When the reaction PH3(g) → PH2* + H* (dissociative adsorption) at neighbouring atoms of two dimers in one row (bare Si and bare Si) on otherwise H-covered Si(001) with a (2×1) reconstruction (A = 2.36 nm² per surface cell) is calculated with HSE06-D3(BJ)//r2SCAN+rVV10 (remark: not checked against measurements), the adsorption energy before reaction (negative if bound) is -1.13 eV and the reaction energy (from the separated reactants to the product) is -2.68 eV. When α-cristobalite SiO2(101) (4.9 single silanols per nm²) with adsorbed SiF2 (associative (non-dissociative) adsorption at 0.61 nm⁻²) is calculated with HSE06-D3//r2SCAN+rVV10 (remark: the same calculation in r2SCAN+rVV10 missed its lab check; at best metastable, as a reacted form is lower in r2SCAN+rVV10), the adsorption energy (negative if bound) is -0.80 eV.